SevenNet-l3i5 (machine-learned potential) gives the barium lanthanum zinc silicide BaLaZn2Si2 in P-3m1 a Voigt–Reuss–Hill shear modulus of 23.81 GPa, a VRH Young's modulus of 62.53 GPa, an elastic stiffness c11 of 103.9 GPa, an elastic stiffness c12 of 41.58 GPa, an elastic stiffness c13 of 38.95 GPa and an elastic stiffness c33 of 67.24 GPa.